{"formula": "tetragonal SrTiC", "sg": "P4/nmm", "xc": "r²SCAN", "magnetic moment per atom [μB/atom]": 0.0}
{"formula": "tetragonal Ca2Y2O5", "sg": "I4/mmm", "xc": "r²SCAN", "magnetic moment per atom [μB/atom]": 0.0}
{"formula": "rhombohedral FeNi4SiTe2", "sg": "R3m", "xc": "r²SCAN", "magnetic moment per atom [μB/atom]": 0.0}
{"formula": "trigonal Hf2ZrTaFe8", "sg": "P3m1", "xc": "r²SCAN", "magnetic moment per atom [μB/atom]": 1.3}
{"formula": "monoclinic ScInN2", "sg": "Pm", "xc": "r²SCAN", "magnetic moment per atom [μB/atom]": 0.0}
{"formula": "orthorhombic Rb2N2Cl", "sg": "Pmmm", "xc": "r²SCAN", "magnetic moment per atom [μB/atom]": 0.0}
{"formula": "cubic Pb2Ni3O9", "sg": "I23", "xc": "r²SCAN", "remark": "the magnetic order is undecided", "magnetic moment per atom [μB/atom]": 0.1}
{"formula": "tetragonal Cr2ZrO4", "sg": "I4_1/a", "xc": "r2SCAN+U", "magnetic moment per atom [μB/atom]": 0.0}
{"formula": "rhombohedral NaBiTiReO6", "sg": "R3", "xc": "HSE", "magnetic moment per atom [μB/atom]": 0.0}
{"formula": "trigonal Sr2ZnCoO4", "sg": "P3_121", "xc": "r2SCAN+U", "magnetic moment per atom [μB/atom]": 0.0}
{"formula": "tetragonal ZrNbAl", "sg": "P4/nmm", "xc": "r²SCAN", "magnetic moment per atom [μB/atom]": 0.0}
{"formula": "rhombohedral RbLiFe2O4", "sg": "R3", "xc": "r2SCAN+U", "magnetic moment per atom [μB/atom]": 0.0}